Simulation summary

cubic Hf3NbO8 (Pm-3m) (at a pressure of 4.5 GPa) was studied in r²SCAN, where its calculated band gap equals 0.00 eV.
Within HSE, trigonal CdHg2S3 (P3m1) is found to have a calculated band gap of 0.90 eV.